Calculated properties

According to r2SCAN, AlVO4 [P2/c] has an electronic permittivity of 6.27, an ionic permittivity of 25.5, a refractive index of 2.50, a birefringence of 0.329, a reflectance below the gap of 0.184 and an electronic polarisability of 8.31 Å³ per formula unit.
At the r2SCAN+U and HSE06 level, Li8CoO6 [P63cm, no. 185] shows a static dielectric constant of 7.6.